DFT results

| compound | space group | method | remark | magnetization M [μB per atom] |
|---|---|---|---|---|
| Co$_{2}$Al$_{2}$S$_{5}$ | C2 | r2SCAN+rVV10 | the magnetic order is undecided | 0.33 |
| TiO(NO3)2 | P-3 | r2SCAN+rVV10 | - | 0.00 |
| barium zirconium selenide | Pnma | r2SCAN+rVV10 | - | 0.00 |
| IrWSe$_{5}$ | P$\bar{1}$ | r2SCAN+rVV10 | the magnetic order is undecided | 0.02 |
| Ti$_{2}$SeS$_{2}$ | P2$_{1}$/m | r2SCAN+rVV10 | - | 0.00 |
| HfMnCo$_{2}$B$_{2}$ | P6/mmm | r²SCAN | - | 0.35 |
| Ti$_{2}$CrSn$_{4}$ | P$\bar{1}$ | r²SCAN | - | 0.00 |
| Sc$_{2}$GaTiO$_{5}$ | P6$_{3}$/mmc | r2SCAN+U | the magnetic order is undecided | 0.08 |
| Mo$_{3}$S$_{7}$ | P$\bar{1}$ | r2SCAN+rVV10 | - | 0.00 |
| Ba$_{2}$CePdO$_{6}$ | Fm$\bar{3}$m | HSE06 | - | 0.00 |
| V$_{4}$CoGa$_{3}$ | P$\bar{4}$m2 | r²SCAN | the magnetic order is undecided | 0.14 |
| V2MoO7 | P21 | HSE06+D3 | - | 0.10 |
| Mg$_{8}$Fe$_{2}$O$_{11}$ | C222 | r²SCAN | - | 0.00 |
| FeRh3Bi12 | R-3 | LDA | - | 0.00 |
| PdGaS3 | Imm2 | r2SCAN+rVV10 | - | 0.00 |
| SrGaSn$_{5}$ | C2/m | r²SCAN | - | 0.00 |
| Li$_{2}$MgAs$_{2}$ | R$\bar{3}$m | r2SCAN+rVV10 | - | 0.00 |
| ScRh$_{3}$Ge | Pnma | r²SCAN | - | 0.00 |
| selenium monoxide | P3$_{1}$21 | r2SCAN+rVV10 | - | 0.00 |
| In$_{3}$P$_{2}$ | Cmc2$_{1}$ | r2SCAN+rVV10 | - | 0.00 |
| Hf$_{2}$N$_{2}$S | P$\bar{3}$m1 | HSE06 | - | 0.00 |
| Ca$_{4}$TiO$_{5}$ | R$\bar{3}$ | r2SCAN+U | - | 0.00 |
| Sc9Ti13N26 | C2/m | r²SCAN | - | 0.00 |
| CuGa$_{2}$RhS$_{5}$ | P2$_{1}$/m | r2SCAN+rVV10 | - | 0.00 |
| Ti$_{2}$B$_{2}$N | R$\bar{3}$m | r²SCAN | - | 0.00 |
| CuGe$_{3}$ | Cmcm | r²SCAN | - | 0.00 |
| ThZr$_{3}$Ir$_{4}$ | Pmm2 | r²SCAN | - | 0.00 |
| behierite (tantalum borate) | - | HSE06 | - | 0.00 |
| FeIn$_{2}$AlO$_{6}$ | Ibca | r2SCAN+U | - | 0.00 |
| WGaSi | Fdd2 | r²SCAN | - | 0.00 |
| Cr$_{6}$B | P4$_{2}$/nmc | r²SCAN | - | 0.00 |
| Sb2Te2S | Pnma | vdW-DF3-opt2 | - | 0.00 |